Calculated properties

Formula	System	Theory	Remark	k_ion (Maxwellian electrons, kBT = 2 eV) [m³/s]	k_ion (Maxwellian electrons, kBT = 3 eV) [m³/s]	k_ion (Maxwellian electrons, kBT = 5 eV) [m³/s]	k_ion (Maxwellian electrons, kBT = 10 eV) [m³/s]
gaseous GeH(OMe)3	name: trimethoxygermane	binary-encounter-Bethe (BEB) theory on Hartree-Fock orbitals with an ωB97M-V threshold	not checked against measurements	1.7e-16	1.8e-15	1.4e-14	8.8e-14
gaseous SiEt2	name: diethylsilicon	binary-encounter-Bethe (BEB) theory on Hartree-Fock orbitals with an ωB97M-V threshold	not checked against measurements	7.8e-16	4.6e-15	2.5e-14	1.1e-13